Simulation summary

* rhombohedral WSTe [#160], at 3 GPa: r2SCAN+D3(BJ) change in volume -5.090 %
* rhombohedral InGa$_4$P$_2$As$_3$ [#160], at 4 GPa: r2SCAN meta-GGA (remark: without LO-TO splitting) highest zone-center phonon 396 cm⁻¹
* rhombohedral CoO (cobalt oxide) [#160]: HSE06 hybrid DFT (remark: doubtful) calculated band gap 2.23 eV
* trigonal Sr$_3$Ti$_2$PbO$_9$ (strontium titanium lead oxide) [#164]: DFT (PBEsol) volume 12.8 Å³ per atom
* rhombohedral Mo$_4$Se$_3$ (molybdenum selenide) [#166], on the lattice of Bi4Se3: rVV10 magnetic moment 0.86 μB per atom
* Heusler MnCo$_2$Sn, +3% uniaxial strain along [110]: HSE06 hybrid DFT density of states within about 0.2 eV of the Fermi level 0.543 states/eV per atom, spin polarisation near the Fermi level -60.51 %, largest spin moment on one atom 4.127 μB; vs observed: unstrained MnCo2Sn (L2_1, Fm-3m): ordered moment = 3.6 μB (for Mn)
* ScRhSi [P-62m]: HSE06 hybrid DFT (remark: doubtful: it includes the strain energy of another functional's geometry) formation energy -1.26 eV per atom
* hexagonal AgAuAl$_2$O$_4$ (silver gold aluminum oxide) [#187], +1% uniaxial strain along [0001]: PET-OMat-S (machine-learned potential) mean lattice thermal conductivity at 300 K 29.67 W/(m K), lattice thermal conductivity across the c axis at 300 K 32.71 W/(m K), lattice thermal conductivity along the c axis at 300 K 23.61 W/(m K), mean lattice thermal conductivity at 300 K with a single isotope of each element 29.86 W/(m K)
* tetragonal Ba$_3$Ti$_2$S$_7$ (barium titanium sulfide) [#139], at 2 GPa: r2SCAN meta-GGA volume 23.6 Å³ per atom
* CoPt2Ni [C2/m]: DFT (PBEsol) volume 13.0 Å³ per atom
* Li2SrTiO4 [I-42m]: PBEsol+DMFT calculated band gap 6.02 eV
* Cu3SbTe4 [I-42m]: AM05 formation energy 0.14 eV per atom